First-principles data

the study of a defect (r²SCAN, against HSE06's band edges) predicts that Al on Ti's site in ZnTiN2 (space group Pna21) has a dopant E_form (mid-gap Fermi level) of 0.56 eV. the study of a defect (r²SCAN, against HSE06's band edges, with one trapped carrier's self-interaction removed) gives Be at the Al position in ZnGaAlGeN4 (space group I-4) a dopant E_form (mid-gap Fermi level) of 1.35 eV. the study of a defect (r²SCAN, against HSE06's band edges, with one trapped carrier's self-interaction removed) gives Be on Al's site in Na4Ag4GaAl7O16 (space group P1) a dopant E_form (mid-gap Fermi level) of 1.44 eV. the study of a defect (r²SCAN, against HSE06's band edges, with one trapped carrier's self-interaction removed) gives Zn on Ga's site in CsRbInGaO4 (space group I-4) a dopant E_form (mid-gap Fermi level) of 0.66 eV. the study of a defect (r²SCAN, against HSE06's band edges) gives Be at the B position in BaB5C2N2H3 (space group Cmc2_1) a dopant E_form (mid-gap Fermi level) of 0.89 eV. the study of a defect (r²SCAN, against HSE06's band edges) gives Ga at the Ge position in CsGeOF (space group Pna2_1) a dopant E_form (mid-gap Fermi level) of 1.84 eV. the study of a defect (r²SCAN+rVV10, against HSE06's band edges) predicts that Ge at the As position in Bi7As9O24 (space group P1) has a dopant E_form (mid-gap Fermi level) of 0.80 eV. the study of a defect (r²SCAN+rVV10, against HSE06's band edges, with one trapped carrier's self-interaction removed) predicts that Zn on In's site in InOBr (space group Pmmn) has a dopant E_form (mid-gap Fermi level) of 1.80 eV. the study of a defect (r²SCAN, against HSE06's band edges) gives K at the Ra position in Ra2MgH2S2 (space group P-4m2) a dopant E_form (mid-gap Fermi level) of 0.75 eV. the study of a defect (r²SCAN+rVV10, against HSE06's band edges, with one trapped carrier's self-interaction removed) gives Be on Al's site in CsAlTe2 (space group C2/c) a dopant E_form (mid-gap Fermi level) of -0.08 eV. the study of a defect (r²SCAN, against HSE06's band edges, with one trapped carrier's self-interaction removed) predicts that Li at the Zn position in Rb2Zn2O3 (space group C2/m) has a dopant E_form (mid-gap Fermi level) of 0.21 eV. the study of a defect (r²SCAN+rVV10, against HSE06's band edges, with one trapped carrier's self-interaction removed) predicts that As on Se's site in SnGe3(SeO3)8 (space group P-1) has a dopant E_form (mid-gap Fermi level) of 0.79 eV. the study of a defect (r²SCAN, against HSE06's band edges, with one trapped carrier's self-interaction removed) predicts that Ga at the Ge position in rutile germanium dioxide has a dopant E_form (mid-gap Fermi level) of 0.69 eV. the study of a defect (r²SCAN+rVV10, against HSE06's band edges) gives Li on Mg's site in Mg2HgTe3 (space group Pnnm) a dopant E_form (mid-gap Fermi level) of 0.26 eV. the study of a defect (r²SCAN, against HSE06's band edges) gives Na at the Ca position in Ba4Ca8H21F3 (space group P-62m) a dopant E_form (mid-gap Fermi level) of 0.97 eV. the study of a defect (r²SCAN, against HSE06's band edges) predicts that Na at the Sr position in Sr10PbBi4HfO24 (space group P-1) has a dopant E_form (mid-gap Fermi level) of 1.18 eV. the study of a defect (r²SCAN+rVV10, against HSE06's band edges, with one trapped carrier's self-interaction removed) predicts that In at the Sn position in Mg3HfSn4I18 (space group P3) has a dopant E_form (mid-gap Fermi level) of 0.29 eV. the study of a defect (r²SCAN, against HSE06's band edges) predicts that Na at the Ca position in Ba3Ca4H12BrCl (space group P-6) has a dopant E_form (mid-gap Fermi level) of 0.57 eV. the study of a defect (r²SCAN, against HSE06's band edges, with one trapped carrier's self-interaction removed) gives Li at the Zn position in Cs2Zn3S4 (space group Ibam) a dopant E_form (mid-gap Fermi level) of -0.26 eV. the study of a defect (r²SCAN, against HSE06's band edges) gives K at the Ra position in Ra2MgH2O2 (space group I4/mmm) a dopant E_form (mid-gap Fermi level) of 1.94 eV. the study of a defect (r²SCAN, against HSE06's band edges, with one trapped carrier's self-interaction removed) gives Li at the Zn position in rocksalt zinc oxide (space group Fm-3m) a dopant E_form (mid-gap Fermi level) of 0.13 eV. the study of a defect (r²SCAN, against HSE06's band edges, with one trapped carrier's self-interaction removed) gives B at the Si position in CsAlSi4Te10 (space group I-4) a dopant E_form (mid-gap Fermi level) of 0.82 eV. the study of a defect (r²SCAN, against HSE06's band edges) gives Li on Zn's site in Zn4SeS3 (space group R3m) a dopant E_form (mid-gap Fermi level) of -0.27 eV. the study of a defect (r²SCAN, against HSE06's band edges, with one trapped carrier's self-interaction removed) gives Ga at the Ge position in GeS2 (germanium disulfide) (space group I-42d) a dopant E_form (mid-gap Fermi level) of 0.63 eV.